{"compound": "SrLaAgSe2S", "space_group": "Cmcm", "method": "HSE06", "calculated least direct gap [eV]": 2.71, "calculated band gap with spin-orbit coupling [eV]": 2.28}
{"compound": "Br4 Cs2 F2 Th1", "space_group": "C2/m", "method": "r²SCAN+rVV10", "energy above hull [meV/atom]": 66, "cohesive energy [eV/atom]": 4.41, "density [g/cm³]": 4.74, "formation energy with spin-orbit coupling [eV/atom]": -2.678}
{"compound": "Hf1 N2 Zr3", "space_group": "P-3m1", "method": "r²SCAN", "field gradient Vzz (Hf) [×10²¹ V/m²]": -3.45, "field gradient's asymmetry (Hf)": 0.00, "quadrupole coupling size (Hf) [MHz]": 281, "highest NQR line (Hf) [MHz]": 60.3, "field gradient Vzz (Zr) [×10²¹ V/m²]": 0.66, "field gradient's asymmetry (Zr)": 0.63}
{"compound": "La5 Ni1 Sn2", "space_group": "Pbam", "method": "r²SCAN", "field gradient Vzz (Ni) [×10²¹ V/m²]": 1.89, "field gradient's asymmetry (Ni)": 0.80, "quadrupole coupling size (Ni) [MHz]": 7.39, "highest NQR line (Ni) [MHz]": 4.07, "field gradient Vzz (Sn) [×10²¹ V/m²]": -5.39, "field gradient's asymmetry (Sn)": 0.94}
{"compound": "Fr2GeCl4", "space_group": "I4/mmm", "method": "HSE06", "calculated least direct gap [eV]": 2.20, "calculated band gap with spin-orbit coupling [eV]": 2.14, "calculated least direct gap with spin-orbit coupling [eV]": 2.14}
{"compound": "Ca1 Hf1 Sb1", "space_group": "P4/nmm", "method": "r²SCAN+rVV10", "colour CIELAB (L*)": 65, "colour CIELAB (a*)": 10, "colour CIELAB (b*)": -5, "colour CIELAB (C*)": 11}
{"compound": "Au1 Fe2 Ni1", "space_group": "P4/mmm", "method": "r²SCAN", "states at the Fermi level per eV per atom of its element (Fe 3d)": 0.47, "states at the Fermi level per eV per atom of its element (Ni 3d)": 0.29, "states at the Fermi level per eV per atom of its element (Au 5d)": 0.073}
{"compound": "Ba1 Cu2 Ge1 S4", "space_group": "I-42m", "method": "r²SCAN", "nearest neighbours (Ge–S) [Å]": 2.23, "nearest neighbours (Cu–S) [Å]": 2.42, "nearest neighbours (Ba–S) [Å]": 3.06}
{"compound": "Hf3 N1 Sc1", "space_group": "Pmn2_1", "method": "r²SCAN", "resistivity times mean free path along worst axis [×10⁻¹⁶ Ω m²]": 40.4}
{"compound": "CH4EuNaO7P2", "space_group": "P2_1/c", "method": "r²SCAN+rVV10", "net magnetic moment [μB/atom]": 0.4}
{"compound": "Eu1 Ge3 Mg3", "space_group": "Cmcm", "method": "r²SCAN", "mean Bader basin volume (Eu) [Å³]": 21.9, "mean Bader basin volume (Mg) [Å³]": 7.2, "mean Bader basin volume (Ge) [Å³]": 37.6}
{"compound": "Cu2 Mn3 O8", "space_group": "C2/m", "method": "r²SCAN+U", "electrons per atom (filled shells, Cu 3d)": 9.2, "band centre from the valence band top (filled shells, Cu 3d) [eV]": -2.28, "electrons per atom (filled shells, Mn 3d)": 4.8, "band centre from the valence band top (filled shells, Mn 3d) [eV]": -4.43, "electrons per atom (filled shells, O 2p)": 5.0, "band centre from the valence band top (filled shells, O 2p) [eV]": -3.81}